Calculated properties

mTASK gives Al2S2Se (Imm2) a conduction-band effective mass of 0.41 m0.
r²SCAN gives AuGeSc (F-43m) a direction-averaged lattice contribution to the thermal conductivity at room temperature of 13.86 W/(m·K) and an average κ_L at room temperature (isotopically pure) of 13.96 W/(m·K).
r²SCAN predicts that Al3AsPSb (C222_1) (under 4.5 GPa) has a maximum first-shell bond length around arsenic of 2.441 Å and a ΔV/V of -5.385 %.
r²SCAN predicts that ordered Mg0.2Cd0.2Zn0.6Te (Imm2) has a conduction-band effective mass of 0.13 m0.